According to r²SCAN on r²SCAN+rVV10 geometries, an isolated slab with 12 metal-atom layers built from bulk ferroelectric Pca21 ZrO2 in the (011) orientation (polar axis c, with 1 × (OH⁻ added on the positive face and H⁺ added on the negative face) per 38 Å² cell) (remark: not checked against measurements; rough, as the bare film leaves this phase) has a H2O adsorption energy per pair of charges placed on the faces, relative to the clean slab (negative if exothermic) of -1.166 eV. At the one-shot HSE06 on r²SCAN+rVV10 orbitals and geometries level, a free-standing (001) film of 6 cation layers cut from polar orthorhombic (Pca21) HfO2 (polar axis c, with 2 × (O replaced by 2 F) on each face per 26 Å² cell, faces named by its polarization as cut) (remark: not checked against measurements; the film left that phase as it relaxed, and what it became depends on the search; rough, as the bare film leaves this phase) shows a ΔE per O → 2 F exchange vs. the bare slab (HF in, H2O out, negative if favorable) of -2.383 eV. At the one-shot HSE06 on r²SCAN+rVV10 orbitals and geometries level, a free-standing (001) film of 6 cation layers cut from polar orthorhombic (Pca21) Hf0.5Zr0.5O2 (polar axis c, Hf and Zr in alternate planes, with 2 × (O added as a peroxide) on each face per 26 Å² cell, faces named by its polarization as cut) (remark: not checked against measurements; the film left that phase as it relaxed, and what it became depends on the search; rough, as the bare film leaves this phase) shows an oxygen adsorption energy E_ads per adatom in the peroxo configuration, with respect to the clean film and O2 (exothermic if negative) of 0.506 eV.